Calculated properties

formula; symmetry; system; theory; unit-cell parameter a [Å]; b [Å]; lattice parameter c [Å]; density ρ [g cm⁻³]; average nearest-neighbor distance [Å]; shortest Sc–X distance (X in the first shell) [Å]
YScAlN3 (yttrium scandium aluminum nitride); Imm2; (010) in-plane biaxial strain of -1%; PBEsol; 3.111; 4.663; 9.347; 4.970; 2.133; 2.129